Simulation summary

* a regular Ge-Ge bond with added H near the interface of nitrided GeO2 on Ge(001), 1.1 Å into the Ge from interface 2: r2SCAN (remark: one site in one model; the passivant doesn't stay bonded at the defect; the defect moves or rebonds away from this site; its depth differs with its charge; not checked against measurements) energy cost of moving the bound H to an interstitial site 7.2 Å into the Ge when the Fermi level lies at the Ge conduction band minimum (CBM) 1.21 eV